First-principles data

Sn6SSeTe4 (space group P3m1)
functional: rVV10
frequency of the lowest Γ-point optical mode (negative values denote imaginary frequencies): 10.53 cm-1

AuBe5-type ZrNi5 (space group F-43m, #216)
functional: DFT-PBEsol
net magnetic moment μ: 0.08 Bohr magnetons per atom

Si7C (space group Pmm2, #25), -1.6% uniaxial strain parallel to [100]
functional: DFT-r2SCAN
strain energy: 2.381 meV/atom
uniaxial stress σ (positive in tension): -2.858 GPa

TaZr2Se6 (space group P-3m1, #164)
functional: DFT (LDA)
D(E) averaged from about 0.2 eV below to about 0.2 eV above EF: 0.356 states/eV per atom

GeSnS3Te (space group P3m1, #156), -1.5% (0001) biaxial strain
functional: DFT (LDA)
remark: without LO-TO splitting
top zone-centre optical mode: 354 cm-1

SrTi2C2 (space group I4/mmm, #139)
functional: DFT-PBEsol
remark: without LO-TO splitting
top zone-centre optical mode: 566 cm-1

Pb4SSe2Te (space group P4/mmm, #123), +0.5% (001) biaxial strain
functional: DFT-r2SCAN
lattice parameter a: 4.432 Å
lattice parameter c: 12.43 Å
crystallographic density Dx: 7.796 g cm⁻³
average nearest-neighbour interatomic distance: 3.035 Å
d_min(Te–first shell): 3.134 Å
maximum distance from Te to its first-shell neighbors: 3.267 Å

Y4ScAlN6 (space group C2/m)
functional: AM05
remark: doubtful: the gap is so narrow that the bands may be inverted
reciprocal of the direction-averaged inverse hole effective mass: 0.391 m_e

AlBN2 (space group P-4m2, #115)
functional: TASK
calculated lowest direct bandgap: 4.219 eV

TaRh (space group Cmcm)
functional: DFT-PBEsol
formation enthalpy: -0.44 eV/atom

Pt7In (space group Fm-3m)
functional: DFT-PBEsol
bulk modulus: 258 GPa

W5Al (space group Cmmm, #65)
functional: TPSS
D(E) averaged from about 0.2 eV below to about 0.2 eV above EF: 0.805 states/eV per atom